r2SCAN predicts that SrPb3 (Pm-3m) (remark: the lattice has imaginary phonons at 295 K in one or more functionals) has a lattice constant a of 5.005 Å.
PBEsol predicts that Cl substituting for Al at the RuAl(110)/Si-terminated 3C-SiC(111) coincidence interface (solute coverage 1 atom per 1.64 nm², 13:20 coincidence cell, 16.1° rotation, SiC strained 0.8% and -1.3%) (remark: the same calculation in r2SCAN missed its lab check; an idealized interface, with no sites tried inside the SiC) has a Δ(2γ_int) per solute atom in the Rice-Wang model, solute on the RuAl fracture surface (negative = embrittling) of -0.95 eV.
PBE0-D3(BJ)/SMD//B3LYP-D4 predicts that the reaction in water in which H2O2, acting with the H3O⁺ cation, oxidizes the Ga–As bond of Ga(OH)2(H2O)-AsH2 (a molecular model of GaAs) (3 further explicit waters, etchant at 1 mol/L, its parts already together, an alternative to the lowest path found, one-step oxidation) (remark: this method missed its lab check; a closed shell was kept, though an open one is lower; the metal has fewer neighbors than in many solids, so may react far more easily than its film; the metal may hold too few waters; ωB97M-V's barriers on metals are below measured ones) has a ΔG‡ at 25 °C (maximum rise in G from the reactants or any prior minimum) of 98.5 kJ/mol.
rev-vdW-DF2 with HSE06 band edges predicts that a Cu-on-Cd substitution in CdTe (cadmium(II) telluride) (atoms exchanged with reservoirs of the pure elements) (remark: not checked against measurements) has a defect formation enthalpy with the Fermi energy at midgap of 0.97 eV and a stable charge state q at midgap EF of -1 e.
r2SCAN+rVV10 gives the reaction Ru(dmpd)2 → C14H21Ru* + H* (by C-H scission; Ru(dmpd)2 = bis(2,4-dimethylpentadienyl)ruthenium) on amorphous MoO3 with 4.1 OH per nm² (a model of molybdenum's native oxide) (1.46 nm² cell) (remark: this method missed its lab check on barriers; a structure isn't fully relaxed; from a constrained structure, not a true saddle; includes a surface proton's move; its electronic state is in doubt; one patch of a glass that a learned potential made) an activation barrier from the adsorbed state of 1.89 eV.
PBE0-D3(BJ)/SMD//B3LYP-D4 predicts that the aqueous cleavage of the Al-O bond of [C2H8AlO8]⁺ (SMILES O=C1[O][Al+:1](<-[OH2])(<-[OH2])(<-[OH2])(<-[OH2:2])[O]C1=O, between its mapped atoms) by water (3 further explicit waters, in pure water, water exchange) (remark: this method missed its lab check; the change with temperature is unreliable; ωB97M-V's barriers on metals are below measured ones) has a log10(k_Eyring/s⁻¹) per bond at 80 °C in pure water of 8.2 and a log10(k_Eyring/s⁻¹) per bond at 160 °C in pure water of 9.1.
r2SCAN gives S at the coincidence interface of Cu(111) with Ru(0001) (one solute atom per 0.72 nm², matched at 13:12 surface cells, rotated by 16.1°, Ru strained by -2.7% and -2.7%) (remark: not checked against measurements; an idealized interface, with no sites tried inside the Ru; the conductor would break within itself first) a ΔE_seg^s, bulk Cu substitutional site → Cu fracture surface (negative if segregation is favored) of -2.22 eV.
HSE06 gives N on O's site next to interstitial F in α-quartz SiO2 (P3221) (in its lowest form at each charge) (remark: not checked against measurements) an algebraically smallest eigenvalue of Pij, the elastic dipole tensor, in the 0 charge state (positive if the crystal expands) of -0.1 eV, a P2 (q = 0), elastic dipole tensor eigenvalue with P1 ≤ P2 ≤ P3 (positive for expansion) of 2.6 eV and a largest principal value of the elastic dipole tensor in charge state 0 (positive for lattice expansion) of 4.6 eV.
HSE06 predicts that Co_Pd in free-standing monolayer penta-PdSe2 (remark: such sites, shapes and spins missed their lab check) has a μ_spin, net, at charge +1 of 2 μ_B, a shortest Co–Se interatomic distance at charge +1 of 2.41 Å, a Bader partial charge on the Co atom, cell charge +1 of 0.80 e, a μ_spin, net, at charge 0 of 1 μ_B, a shortest Co–Se interatomic distance at charge 0 of 2.35 Å and a Bader partial charge on the Co atom, cell charge 0 of 0.61 e.
r2SCAN+rVV10 gives CF4 on unpassivated, bare Rh(111) (non-dissociative adsorption, θ = 1.01 nm⁻²) a net QTAIM charge of the adsorbate of -0.04 e and a change in surface work function due to the adsorbate of -0.17 eV.
a collision-limit estimate on PBE0-D3(BJ) gives the gas-phase reaction [InH2(NEt2)]2 → 2 InH2(NEt2) (remark: not checked against measurements) a log10 of an upper bound on the high-pressure rate constant in s⁻¹ at 200 °C of -0.4, a log10 of an upper bound on the high-pressure rate constant in s⁻¹ at 300 °C of 3.3 and a log10 of an upper bound on the high-pressure rate constant in s⁻¹ at 400 °C of 5.9.
transition-state theory on rev-vdW-DF2//r2SCAN+rVV10 gives the reaction Ru(EtCp)2 → C14H17Ru* + H* (by C-H scission; Ru(EtCp)2 = bis(ethylcyclopentadienyl)ruthenium) at a full inhibitor layer of butylamine (bound by BuNH2 → C4H10N* + ½ H2; 2.5 per nm²), less one molecule per cell, on bare ruthenium(0001) (10 Pa gas pressure, 1.57 nm² cell) (remark: not checked against measurements; a higher saddle may lie on the way; an unconfirmed saddle; the inhibitors move aside, over an unknown barrier; with estimated vibrations) an Arrhenius activation energy of the reaction from the adsorbed state at 250 °C of 0.13 eV, a log10[k(250 °C)/s⁻¹] for the adsorbed precursor state reacting of 11.8, a log10 kr (reverse reaction, kr in s⁻¹) at 250 °C of -0.1 and a log10 of the reaction probability at 250 °C of 0.0.
BEEF-vdW on rev-vdW-DF2 geometries predicts that an ordered monolayer of the silanetriol C11H26O4Si (O-H* + R-Si(OH)3 → O-Si(OH)2R* + H2O, R = 11-hydroxyundecyl) on hydroxylated α-Al2O3(0001), with 15.3 bridging OH per nm² (5.11 molecules per nm², 1 per cell) (remark: this kind of calculation missed its lab check; such changes were mostly too negative; the silanes aren't cross-linked) has a change in work function after coating, taken as the vacuum-level step with band bending neglected of 1.76 eV.
B2GP-PLYP-D3(BJ)//ωB97X-D3(BJ) gives the gas-phase dissociative ionization e⁻ + Si(vinyl)3 → Si(vinyl)2 + C2H3⁺ + 2 e⁻ (remark: not checked against measurements) a thermochemical reaction threshold ΔE(0 K) of 11.53 eV.
optB88-vdW//rev-vdW-DF2 gives the reaction Ni(acac)2(g) + Si2H6(g) → NiSi2(s) + 3 C2H2(g) + 4 CO(g) + 7 H2(g) (acac: acetylacetonate) (remark: this method missed its lab check, putting depositions too far uphill) a ΔE_elec of reaction of 11.78 eV, a Gibbs free energy of reaction at 200 °C and 1 bar partial pressure of each gas of 2.32 eV, a Gibbs free energy of reaction at 300 °C and 1 bar partial pressure of each gas of 0.66 eV and a Gibbs free energy of reaction at 400 °C and 1 bar partial pressure of each gas of -1.00 eV.
B2GP-PLYP-D3(BJ)//ωB97X-D3(BJ) gives dissociative electron ionisation of an isolated MoO2(NH2) molecule into MoO(NH2)⁺, atomic oxygen and 2 outgoing electrons (remark: not checked against measurements) a thermochemical reaction threshold ΔE(0 K) of 14.33 eV.
rev-vdW-DF2 on r2SCAN+rVV10 geometries gives the reaction Si-H + HF → Si-F + H2 of one molecule with one Si-H bond in a-SiCN:H with 39 at.% H (modeled as Si36N22C28H54) (for one typical Si–H bond of length 1.47 Å, with Si bound to 1 H and 3 N and the departing H bound to 1 Si) (remark: barely checked against measurements; the glass is a bond-switching model; probably about 0.2 eV too low, to judge by coupled cluster on molecules) a barrier height ΔE‡ relative to the infinitely separated molecule and glass of 1.14 eV and an activation barrier ΔE‡ referenced to the molecule's most stable precursor state at the bond of 1.57 eV.
optB88-vdW//rev-vdW-DF2 predicts that MoO on Si-terminated Mo3Si(110) (remark: the same calculation in rev-vdW-DF2 missed its lab check) has a ΔEf (vs. Mo(s), H2O(g), H2(g)) of -0.20 eV.
PBEsol ΔSCF on r2SCAN geometries gives N on O's site next to N on O's site in beta-Ga2O3 (C2/m) (charge +2, on the O site with 3 Ga at 1.84 to 1.94 Å, atom: Ga with 3 O at 1.81 to 1.84 Å and 1 N at 1.99 Å, 2.0 Å from the defect) (remark: such values missed their lab check, which had only other elements) a Ga 2p binding energy shift with respect to the corresponding site in the pristine bulk of 0.71 eV and a ΔEB(Ga 2p) relative to the perfect-crystal Ga site average of 0.78 eV.
r2SCAN+rVV10 predicts that a 6-atom In cluster on bare ZrN(100) (lowest flat-lying form) has a shortest intracluster In–In distance of 3.19 Å, a nearest-neighbor distance to a surface N atom of 2.41 Å, a net Bader charge of the cluster of -0.84 e, a net Hirshfeld spin moment of the cluster of 0.0 μ_B and an adhesion energy relative to the free cluster frozen in its supported geometry (positive = bound) of 9.35 eV.
DD-PBE0 on HSE06 geometries gives B on C's site next to interstitial O in 4H-SiC (P63mc) (4H polytype, charge +2, spin 1/2, on the quasi-cubic site of C, about Cs symmetry, nucleus: Si with 4 C at 1.88 to 1.90 Å, 2.91 Å from the atom with the most spin) a spin-up minus spin-down electron count in the atom's Voronoi cell of 0.007 electrons.
scalar-relativistic PBE0 gives an isolated pair of neutral S and Sc atoms (lowest electronic state found, relative to the separate atoms) (remark: not checked against measurements) an interaction energy ΔE_int at 0.15 Å of 11583.3 eV, an interaction energy ΔE_int at 0.2 Å of 6644.1 eV, an interaction energy ΔE_int at 0.25 Å of 4241.0 eV, an interaction energy ΔE_int at 0.3 Å of 2885.7 eV, an interaction energy ΔE_int at 0.35 Å of 1975.2 eV and an interaction energy ΔE_int at 0.4 Å of 1394.4 eV.
rev-vdW-DF2 gives CH3CH2CH3 on Si-terminated HfSi(210) (b < c < a setting) (remark: this method missed its lab check on binding energies) a ΔG_ads (harmonic approximation, 200 °C, 10 Pa) of 0.63 eV, a ΔG_ads (harmonic approximation, 300 °C, 10 Pa) of 0.85 eV and a ΔG_ads (harmonic approximation, 400 °C, 10 Pa) of 1.07 eV.
r2SCAN+rVV10 predicts that TiO2 in the rutile structure with Ti partially replaced by Y and W (2 and 1, respectively, in 8 formula units) (lowest-energy ordering found, stress-free Imm2 structure, ideal rutile setting with a ≤ b) (remark: not checked against measurements; the cell is polar, so this may be a frozen ferroelectric's response; undoped rutile TiO2 comes out much too soft; includes local shifts around the defects) has a polarization P from ionic displacements and formal charges of 13.8 μC/cm².